Simulation summary

pristine Cu(111), MoCl5 adsorbed on a full inhibitor layer of butylphosphonic acid (bound by BuPO3H2 → PC4H10O3* + ½ H2; 5.4 per nm²), less one molecule per cell,, 1.48 nm² supercell
functional: optB88-vdW//r²SCAN+rVV10
remark: not checked against measurements; the adsorbed precursor is ionized, so this holds only at about one per cell; the reference layer relaxed to a lower form
molecular ΔE$_{ads}$ (negative for binding): -1.21 eV

methyl-functionalized amorphous SiO$_{2}$ (model of SiOCH) with 2.8 Si-CH$_{3}$/nm² and 1.4 OH/nm², TiBr4 adsorbed on a full inhibitor layer of (dimethylamino)trimethylsilane (bound by SiMe3(NMe2) + H* → SiC3H9* + C2H7N; 0.7 per nm²), 1.45 nm² supercell
functional: rev-vdW-DF2//r²SCAN+rVV10
remark: not checked against measurements; one patch of a glass that a learned potential made; the slab may have a lower form
molecular ΔE$_{ads}$ (negative for binding): -0.46 eV

β-Si3N4(0001) with 6.0 Cl and 6.0 NH per nm², aniline adsorbed, 1.50 nm² cell
functional: rev-vdW-DF2//r²SCAN+rVV10
remark: not checked against measurements
molecular ΔE$_{ads}$ (negative for binding): -0.36 eV

amorphous Al2O3 with 7.2 OH per nm², MoCl5 adsorbed on a full inhibitor layer of pyrrole (bound by pyrrole + OH* → C4H4N* + H2O; 2.7 per nm²), 1.11 nm² cell
functional: optB88-vdW//r²SCAN+rVV10
remark: not checked against measurements; one patch of a glass that a learned potential made; the slab has a lower form
molecular ΔE$_{ads}$ (negative for binding): -1.54 eV

pristine Ru(0001), methoxo(methyl)bis(methylcyclopentadienyl)hafnium adsorbed on a full inhibitor layer of 3-hexyne (bound by hexyne → C6H9* + ½ H2; 3.2 per nm²), 1.57 nm² supercell
functional: r²SCAN+rVV10
remark: not checked against measurements
molecular ΔE$_{ads}$ (negative for binding): -0.73 eV

hydroxylated monoclinic ZrO$_{2}$($\bar{1}$11) with 4.5 bridging OH nm⁻², bis(ethylcyclopentadienyl)ruthenium adsorbed on a full inhibitor layer of trimethoxy(propyl)silane (bound by Si(nPr)(OMe)3 + H* → SiC5H13O2* + CH4O; 2.3 per nm²), less one molecule per cell,, 1.33 nm² supercell
functional: ωB97M-V//r²SCAN+rVV10
remark: not checked against measurements
molecular ΔE$_{ads}$ (negative for binding): -1.39 eV

wurtzite CoO(0001) with 5.7 bridging OH per nm² (a model of cobalt's native oxide), H2 adsorbed on a full inhibitor layer of aniline (bound by aniline + OH* → C6H6N* + H2O; 3.6 per nm²), 1.40 nm² cell
functional: optB88-vdW//r²SCAN+rVV10
remark: r2SCAN+rVV10 missed its lab check on layers' densities and losses; includes a rearrangement of the surface; the reference surface relaxed to a lower form; this method nearly closes the oxide's gap
molecular ΔE$_{ads}$ (negative for binding): -0.21 eV

pristine (100) surface of TiN, tricarbonyl(trimethylenemethane)ruthenium adsorbed on a full inhibitor layer of benzotriazole (bound by benzotriazole → C6H4N3* + ½ H2; 5.0 per nm²), 1.78 nm² supercell
functional: rev-vdW-DF2//r²SCAN+rVV10
remark: not checked against measurements
molecular ΔE$_{ads}$ (negative for binding): -0.31 eV

pristine W(110), MoO2Cl2 adsorbed on a full inhibitor layer of dichlorodimethylsilane (bound by SiMe2Cl2 → SiC2H6* + 2 Cl*; 2.0 per nm²), 1.48 nm² supercell
functional: rev-vdW-DF2//r²SCAN+rVV10
remark: not checked against measurements; the inhibitors move aside, over an unknown barrier
molecular ΔE$_{ads}$ (negative for binding): -2.68 eV

amorphous HfO$_{2}$ with 6.7 OH per 100 Å² of surface, HfI4 adsorbed on a full inhibitor layer of aniline (bound by aniline + OH* → C6H6N* + H2O; 4.2 per nm²), less one molecule per cell,, 1.19 nm² supercell
functional: r²SCAN+rVV10
remark: not checked against measurements; one patch of a glass that a learned potential made
molecular ΔE$_{ads}$ (negative for binding): -0.69 eV

pristine Mo(110), MoOCl4 adsorbed on a full inhibitor layer of aniline (bound by aniline → C6H6N* + ½ H2; 2.6 per nm²), 1.54 nm² supercell
functional: r²SCAN+rVV10
remark: not checked against measurements; the adsorbed precursor is ionized, so this holds only at about one per cell
molecular ΔE$_{ads}$ (negative for binding): -2.67 eV